Calculated properties

crystal & space group & case & functional & remark & result & measured \\
\hline
SnPtS3Se & Pm & - & vdW-DF-cx & - & orientationally averaged effective hole mass (harmonic average) 0.576 mₑ & - \\
Ge-III & - & under biaxial strain of +0.5% in the (001) plane & GFN1-xTB (tight binding) & - & orientationally averaged effective hole mass (harmonic average) 0.204 mₑ; energy difference ΔE with respect to the unstrained lattice 0.495 meV/atom; mean in-plane stress σ$_{∥}$ (positive = tensile) 0.699 GPa & unstrained Ge (Fd-3m): hole mass 0.34 m_e (298 K, density-of-states) \\
AlAuS$_{2}$ & P4$_{2}$/m & - & LDA & doubtful & orientationally averaged effective hole mass (harmonic average) 1.422 mₑ & - \\
Ag$_{2}$AlF$_{6}$Na & Fm-3m & under 3 GPa pressure & GLLB-SC & doubtful & orientationally averaged effective hole mass (harmonic average) 8.062 mₑ & - \\